Li2SrSe2 (P-3m1) was studied in r²SCAN, where its electron–phonon contribution to dE_g/dT near 300 K (r2SCAN phonons, no thermal expansion) equals -0.534 meV/K.